Computed values

* copper diselenide [Pnnm, no. 58]: r2SCAN stiffness coefficient c$_{11}$ 133 GPa, stiffness coefficient c$_{12}$ 65.0 GPa, stiffness coefficient c$_{13}$ 47.6 GPa, stiffness coefficient c$_{22}$ 94.7 GPa, stiffness coefficient c$_{23}$ 53.8 GPa, stiffness coefficient c$_{33}$ 101 GPa
* CsEuBrCl$_2$ [P4/mbm, no. 127]: r2SCAN+rVV10 Eu magnetic moment 6.85 μ_B
* Ti$_4$AgIn [Cmmm, no. 65]: r2SCAN number of electrons in occupied 3d states per Ti atom 2.9, mean energy of the filled titanium 3d states measured from the Fermi level -1.31 eV, number of electrons in occupied 4d states per Ag atom 9.7, mean energy of the filled silver 4d states measured from the Fermi level -5.32 eV, number of electrons in occupied 5s states per In atom 1.3, mean energy of the filled indium 5s states measured from the Fermi level -6.09 eV
* CrPd6Zn [P4/mmm]: r2SCAN net magnetic moment μ 0.00 μ_B/atom
* Sr$_3$Mg$_2$Au$_3$In [Amm2, no. 38]: r2SCAN avg. Bader charge (Sr) 1.34 e, avg. Bader charge (Mg) 1.27 e, avg. Bader charge (Au) -2.05 e, avg. Bader charge (In) -0.41 e
* Sr$_2$Pd$_3$PtIn$_4$ [P$\bar{4}$m2, no. 115]: r2SCAN resistivity–mean free path product along the worst axis 33.4 ×10⁻¹⁶ Ω m²
* SrPd$_5$Si$_3$ [Cmcm, no. 63]: r2SCAN imaginary dielectric function ε$_2$ (interband only) at 3 eV 8.8, imaginary dielectric function ε$_2$ (interband only) at 5 eV 5.0
* Mg$_3$CoRh$_2$Sn$_3$ [P$\bar{6}$2m, no. 189]: r2SCAN density of states at the Fermi level 0.42 per eV per atom